Calculated properties

| compound | space group | method | remark | enthalpy of mixing ΔH_mix from the I-42m end members K3TaO8 and Rb3TaO8 [meV per atom] |
|---|---|---|---|---|
| RbK2TaO8 | I-4, tetragonal | DFT-LDA | doubtful: it includes the strain energy of another functional's geometry | 2.219 |